{"formula": "(SF3)(BF4)", "sg": "Pnma, no. 62", "case": "element: S, hole: whole", "xc": "r²SCAN, with a whole hole", "energy of the first inflection in the sulfur K-edge XANES in the full core-hole (FCH) approximation [eV]": 2477.5, "position of the first S K-edge XANES peak (full core hole) [eV]": 2478.0, "S K-edge XANES first-peak cross section (full core hole) [Mb]": 1.381, "position of the sulfur K-edge absorption maximum in the full core-hole (FCH) approximation [eV]": 2478.0}